Simulation summary

1. H substituting for one Si atom in the top layer of Si/Ti-terminated TiSi(210), axes b < c < a, H sits at the side of the vacancy, whose formation is included: BEEF-vdW on rescaled rev-vdW-DF2 geometries (remark: the same calculation in rev-vdW-DF2 missed its lab check on pure metals) substitutional energy of H in place of Si (H from ½ H2 gas, Si to bulk Si) 1.65 eV, segregation energy ΔE_seg referenced to a like site 5.0 Å beneath the surface (negative values favour this site) -0.35 eV
2. Pd_Al defect 2.2 Å beneath the Al/Rh-terminated (110) surface of RhAl: rev-vdW-DF2 (remark: this method missed its lab check on pure metals) ΔE_sub (Pd from Pd(s), Al to Al(s)) 2.62 eV, segregation energy ΔE_seg referenced to a like site 4.3 Å beneath the surface (negative values favour this site) 0.12 eV
3. Mo in place of one Si atom in the top plane of the Mo/Si-terminated tetragonal MoSi2(110) surface: r2SCAN+rVV10 on rescaled rev-vdW-DF2 geometries (remark: the same calculation in rev-vdW-DF2 missed its lab check on pure metals) ΔE_sub (Mo from Mo(s), Si to Si(s)) 0.75 eV, segregation energy ΔE_seg referenced to a like site 4.5 Å beneath the surface (negative values favour this site) -2.56 eV
4. substitutional Ti at a site 4.4 Å below the Ru(10-11) surface: RPBE on rescaled rev-vdW-DF2 geometries (remark: the same calculation in rev-vdW-DF2 missed its lab check on pure metals) ΔE_sub (Ti from Ti(s), Ru to Ru(s)) -1.04 eV
5. Zr_Ru in a-Ru50Ti50, arithmetic mean over sites: PBEsol on r2SCAN geometries (remark: not checked against measurements; a learned potential made the glass) E_f of the substitutional defect relative to bulk Zr and bulk Ru 0.64 eV
6. Sc in place of one Rh atom 4.0 Å below the Rh(110) surface: rev-vdW-DF2 (remark: this method missed its lab check on pure metals) ΔE_sub (Sc from Sc(s), Rh to Rh(s)) -2.26 eV
7. one Ta atom replacing one Al atom 5.7 Å under the Al-terminated (100) face of NiAl: BEEF-vdW on rescaled rev-vdW-DF2 geometries (remark: the same calculation in rev-vdW-DF2 missed its lab check on pure metals; the clean slab may be magnetic) ΔE_sub (Ta from Ta(s), Al to Al(s)) 1.55 eV
8. one hafnium atom replacing a host atom 3.4 Å beneath the (100) face of ferromagnetic nickel: RPBE on rescaled rev-vdW-DF2 geometries (remark: the same calculation in rev-vdW-DF2 missed its lab check on pure metals) E_sub (Hf from Hf(s), Ni to FM Ni(s)) -1.14 eV, segregation energy ΔE_seg referenced to a like site 5.2 Å beneath the surface (negative values favour this site) 0.01 eV
9. Al at one N site 2.1 Å deep in the TiN(100) slab: RPBE on rescaled rev-vdW-DF2 geometries (remark: the same calculation in rev-vdW-DF2 missed its lab check on pure metals; metastable, as a structure with a displaced host atom lies over 1 eV lower) energy to substitute Al for N, with Al from Al(s) and N released as gaseous NH3 minus 3/2 H2 6.90 eV
10. N-terminated ε-TaN(10-11) with one Ta atom 3.7 Å below the surface replaced by Ru: RPBE on rescaled rev-vdW-DF2 geometries (remark: the same calculation in rev-vdW-DF2 missed its lab check on pure metals) ΔE_sub (Ru from Ru(s), Ta to Ta(s)) 4.03 eV
11. Y_W in a-Ru46W28N26, arithmetic mean over sites: RPBE on r2SCAN geometries (remark: not checked against measurements; a learned potential made the glass; only 2 sites gave a value) E_f of the substitutional defect relative to bulk Y and bulk W -1.22 eV
12. Nb_Ti defect at a depth of 2.8 Å in Si/Ti-terminated C54-TiSi2(131), axes chosen so that a < b < c: rev-vdW-DF2 (remark: this method missed its lab check on pure metals) ΔE_sub (Nb from Nb(s), Ti to Ti(s)) 0.02 eV, segregation energy ΔE_seg referenced to a like site 4.6 Å beneath the surface (negative values favour this site) 0.00 eV